First-principles data

formula  symmetry  case  method  result
Sc-Ru-Ag compound Sc$_{3}$RuAg$_{2}$  No. 123  +2% uniaxial strain parallel to [001]  r2SCAN  a-axis lattice constant 3.267 Å; c lattice constant 10.57 Å; mass per unit volume 6.647 g/cm³; average nearest-neighbor distance ⟨d$_{NN}$⟩ 2.867 Å; d$_{min}$(Ag–first shell) 2.964 Å; longest Ag–neighbour distance in the first coordination sphere 3.714 Å
Mg$_{5}$STe$_{4}$  No. 44  -  revPBE0  calculated smallest direct gap 3.641 eV
W3SiGe5  C2  -  r2SCAN  lowest zone-center optical phonon frequency (negative if imaginary) 118.1 cm^-1
In4As3Sb  R3m  -  PET-OMat-S (machine-learned potential)  lowest zone-center optical phonon frequency (negative if imaginary) 28.98 cm^-1
Sc-In-Cd-Al compound ScInCdAl  No. 47  -  HSE06  θ$_{D}$ from the mean sound velocity 341.9 K
Sc$_{4}$S (scandium sulfide)  No. 166  -  r2SCAN+D3(BJ)  V/N 22.4 Å³/atom
Ni-Cu-Sn compound Ni$_{2}$Cu$_{2}$Sn  No. 107  -  r2SCAN  mass per unit volume 9.327 g/cm³; average nearest-neighbor distance ⟨d$_{NN}$⟩ 2.503 Å; a-axis lattice constant 3.089 Å; c lattice constant 13.55 Å; mean first-shell distance at the Ni site 2.663 Å
Cs$_{2}$Cd$_{2}$SPo$_{2}$  No. 12  -  PBEsol  conduction-band effective mass 0.14 m_0
Au$_{3}$CuCl$_{4}$ (gold copper chloride)  No. 121  -  PET-OMat-S (machine-learned potential)  E$_{form}$ -0.13 eV/atom
NbW2B6  R-3m  -  LDA  near-Fermi-level density of states (DOS, window half-width ≈ 0.4 eV) 0.355 states/eV per atom
Y$_{3}$LuAg$_{2}$O$_{4}$ (yttrium lutetium silver oxide)  No. 38  -  PBEsol  compression modulus 86 GPa
Mn$_{2}$PtGe (manganese platinum germanide)  No. 123  -1.2% uniaxial strain parallel to [100]  WC  near-Fermi-level density of states (DOS, window half-width ≈ 0.2 eV) 0.819 states/eV per atom; average Fermi velocity 2.499 10⁵ m/s; degree of spin polarisation around E$_{F}$ -50.79 %; maximum atom-resolved spin moment 3.143 μB